## triclinic Cu2ZnGeTeS3 (P1), temperature: 300
HSE06 results
BTE-predicted c-direction phonon thermal conductivity κ_ph at room temperature in HSE06: 5.13 W m-1 K-1

## trigonal SrGeTeO6 (P312), temperature: 300
HSE06 results
BTE-predicted c-direction phonon thermal conductivity κ_ph at room temperature in HSE06: 5.53 W m-1 K-1

## trigonal MgHgSeS (P3m1), temperature: 300
HSE06 results
BTE-predicted c-direction phonon thermal conductivity κ_ph at room temperature in HSE06: 2.15 W m-1 K-1

## orthorhombic BaZn2O3 (Cmc2_1), temperature: 300
HSE06 results
BTE-predicted c-direction phonon thermal conductivity κ_ph at room temperature in HSE06: 3.93 W m-1 K-1